Calculations on the (110) surface of Ba2ZnSn [Fm-3m] (11.6 Å film) with PBEsol yield a mean distance to the nearest neighbour of 3.423 Å, a distance between the film's outermost nuclei of 9.001 Å and a shortest distance between two atoms of 3.381 Å.
Calculations on a film with its surfaces parallel to the (10-10) planes of Sr2CaAg6 (t_film ≈ 7 Å, surface ∥ parent {11-20}_hex, Cu replacing the outermost Ag) with PBEsol yield a mean distance to the nearest neighbour of 2.676 Å, a height between the outermost atoms of 4.273 Å and a distance from a replaced site to the nearest atom of the rest of the film of 2.527 Å.
With r2SCAN, we obtain for the (100) surface of WMo [P4/nmm] (4.4 Å film) a mean distance to the nearest neighbour of 2.573 Å, a distance between the film's outermost nuclei of 2.049 Å and a shortest distance between two atoms of 2.568 Å.
Calculations on the (110) surface plane of BaScAuS3 [Cmcm] (d_slab = 11.3 Å) with PBEsol yield a mean distance to the nearest neighbour of 2.527 Å, a distance between the film's outermost nuclei of 11.11 Å and a shortest distance between two atoms of 2.309 Å.
With r2SCAN, we obtain for the (101) surface of Nb4GaGe [P4/mcc] (10.0 Å film) a mean distance to the nearest neighbour of 2.627 Å, a distance between the film's outermost nuclei of 8.572 Å and a shortest distance between two atoms of 2.573 Å.
Calculations on a film with its surfaces parallel to the (010) planes of cesium selenide (approx. thickness 10 Å, Tl instead of the outermost Cs) with PBEsol yield a mean distance to the nearest neighbour of 3.070 Å, a height between the outermost atoms of 7.244 Å and a distance from a replaced site to the nearest atom of the rest of the film of 2.879 Å.
With r2SCAN, we obtain for the (11-20) surface plane of NaGaSi [P63/mmc] (d_slab = 4.1 Å) a mean distance to the nearest neighbour of 2.496 Å, a distance between the film's outermost nuclei of 3.846 Å and a shortest distance between two atoms of 2.298 Å.
Calculations on the (100) surface of Ta3Mo [P21/m] (10.6 Å film) with r2SCAN yield a mean distance to the nearest neighbour of 2.693 Å, a distance between the film's outermost nuclei of 9.045 Å and a shortest distance between two atoms of 2.534 Å.
With r2SCAN, we obtain for the (100) surface of Ta8Ni [I4/mmm] (9.5 Å film) a mean distance to the nearest neighbour of 2.703 Å, a distance between the film's outermost nuclei of 7.759 Å and a shortest distance between two atoms of 2.595 Å.
With PBEsol, we obtain for the (110) surface of cotunnite (PbCl2) [Pnma] (7.2 Å film) a mean distance to the nearest neighbour of 2.699 Å, a distance between the film's outermost nuclei of 7.040 Å and a shortest distance between two atoms of 2.629 Å.
With PBEsol, we obtain for the (100) surface plane of Pd3In2As [Cmc21] (d_slab = 17.4 Å) a mean distance to the nearest neighbour of 2.536 Å and a shortest distance between two atoms of 2.424 Å.
Calculations on the (100) surface plane of Ba2CaB2S6 [C2/m] (d_slab = 5.0 Å) with HSE06 yield a mean distance to the nearest neighbour of 2.131 Å, a distance between the film's outermost nuclei of 4.876 Å and a shortest distance between two atoms of 1.778 Å.
Calculations on the (11-20) surface of RhTeS2 [R-3m] (5.3 Å film) with r2SCAN yield a mean distance to the nearest neighbour of 2.377 Å, a distance between the film's outermost nuclei of 3.470 Å and a shortest distance between two atoms of 2.245 Å.
Calculations on the (110) surface plane of NbMoCr2C2 [P4mm] (d_slab = 4.3 Å) with r2SCAN yield a mean distance to the nearest neighbour of 2.022 Å, a distance between the film's outermost nuclei of 2.495 Å and a shortest distance between two atoms of 1.963 Å.
With HSE06, we obtain for the (010) surface of Mg2CdS3 [Fdd2] (18.1 Å film) a mean distance to the nearest neighbour of 2.438 Å, a distance between the film's outermost nuclei of 16.39 Å and a shortest distance between two atoms of 2.360 Å.
Calculations on the (110) surface plane of La5Cu4Zn [P4/mmm] (d_slab = 10.2 Å) with r2SCAN yield a mean distance to the nearest neighbour of 2.943 Å, a distance between the film's outermost nuclei of 8.019 Å and a shortest distance between two atoms of 2.905 Å.
Calculations on the (010) surface plane of Cd2HgO3 [Imm2] (d_slab = 5.4 Å) with r2SCAN yield a mean distance to the nearest neighbour of 2.123 Å and a distance between the film's outermost nuclei of 3.738 Å.
With r2SCAN, we obtain for the (10-10) surface of AuBi2Sb [R-3m] (5.0 Å film) a mean distance to the nearest neighbour of 2.823 Å, a distance between the film's outermost nuclei of 4.134 Å and a shortest distance between two atoms of 2.686 Å.
With r2SCAN, we obtain for the (100) surface plane of MgNiSi [P4/nmm] (d_slab = 5.8 Å) a mean distance to the nearest neighbour of 2.387 Å, a distance between the film's outermost nuclei of 4.197 Å and a shortest distance between two atoms of 2.217 Å.
Calculations on the (100) surface plane of HfAuN [I4/mmm] (d_slab = 7.7 Å) with r2SCAN yield a mean distance to the nearest neighbour of 2.270 Å, a distance between the film's outermost nuclei of 6.182 Å and a shortest distance between two atoms of 1.997 Å.
With HSE06, we obtain for the (11-20) surface of SrPbSe2 [R-3m] (8.7 Å film) a mean distance to the nearest neighbour of 2.889 Å, a distance between the film's outermost nuclei of 6.587 Å and a shortest distance between two atoms of 2.841 Å.
With HSE06, we obtain for the (100) surface plane of ordered Cd0.8Zn0.2S0.8Se0.2 [Imm2] (d_slab = 8.1 Å) a mean distance to the nearest neighbour of 2.450 Å, a distance between the film's outermost nuclei of 6.931 Å and a shortest distance between two atoms of 2.306 Å.
Calculations on the (110) surface plane of Ti4CoZn3 [P4/mmm] (d_slab = 10.7 Å) with PBEsol yield a mean distance to the nearest neighbour of 2.583 Å, a distance between the film's outermost nuclei of 8.710 Å and a shortest distance between two atoms of 2.359 Å.
Calculations on the (11-20) surface plane of PtAuAg2 [P-6m2] (d_slab = 4.2 Å) with r2SCAN yield a mean distance to the nearest neighbour of 2.741 Å, a distance between the film's outermost nuclei of 2.852 Å and a shortest distance between two atoms of 2.477 Å.